Simulation summary

compound	symmetry	case	functional	remark	result
Sn$_4$AlLi$_3$La$_2$	P-4m2, no. 115	-	r²SCAN	-	formation energy per atom -0.6 eV per atom
Cr$_2$InAlO$_8$	P-3m1, no. 164	lattice parameters set to ScInCr$_2$O$_8$ values	LDA+U	-	calculated band gap 2.2 eV
CoNiCl6	R-3m	-	rev-vdW-DF2	-	volume per atom 21 Å^3/atom
Au4CoGa	Cmmm	-	r²SCAN	-	bulk modulus 142 GPa
C$_{16}$H$_{16}$N$_2$O$_4$	P-1, no. 2	-	HISS	doubtful	direction-averaged hole mass m$_h$ (harmonic mean) 5.004 mₑ
Al$_6$Se$_5$S	P3m1, no. 156	-	HSE06+D3	-	calculated band gap 2.1 eV
HfNb3N2	P4mm	-	PET-OMat-S (machine-learned potential)	-	bulk modulus 207 GPa
TiVCN	R3m	-	LAK	-	electronic DOS in a window of about ±0.2 eV centered on the Fermi energy 0.411 states/eV per atom; ⟨v$_F$⟩ 4.356 10⁵ m/s
Ni$_5$Hf$_4$Y	P4/mmm, no. 123	-	DFT-LDA	doubtful: it includes the strain energy of another functional's geometry	formation energy per atom -0.4 eV per atom
Na2InAlSe4	I-4	-	r²SCAN	-	calculated minimum vertical band gap 2.533 eV
silver fluoride (AgF)	-	2D sheet, biaxial in-plane strain ε = -1%	SevenNet-l3i5 (machine-learned potential)	-	strain energy per atom 1.778 meV per atom; mean in-plane 2D stress (positive = tensile) -0.990 N/m
HfTiZr2O2	Cm	-	PBEsol+DMFT	-	maximum long-time d-shell magnetic moment in the paramagnetic phase 0.073 μ_B; maximum equal-time d-shell moment 1.499 μ_B; quasiparticle mass enhancement 1.075
VMo2TaSe8	P3m1	+0.75% uniaxial strain along [11-20]	DFT-LDA	-	magnetic moment per atom 0.1 Bohr magnetons per atom
AlFeGe	Pnma, no. 62	-	r²SCAN	-	bulk modulus 149 GPa
Zn$_6$NSbBi$_2$	Fm-3m, no. 225	-	PBEsol+D3(BJ)	doubtful	electronic DOS in a window of about ±0.2 eV centered on the Fermi energy 0.478 states/eV per atom
BiInLi$_2$Br$_6$	R-3, no. 148	-	r²SCAN	-	bulk modulus 14 GPa